| compound | space group | method | result |
|---|---|---|---|
| Ba2RhSbO6 | Fm-3m | r2SCAN meta-GGA | interband transition threshold 2.35 eV; solar-weighted absorptance of an optically thick sample 83 %; VLT (10 nm film) 83 %; avg. Im ε_inter for λ from 800 to 2500 nm 0.49 |
| KErSnBr6 | P312 | r2SCAN+rVV10 | hole effective mass mh* in the (001) plane 5.0 m_e; hole effective mass along [001] 3.2 m_e |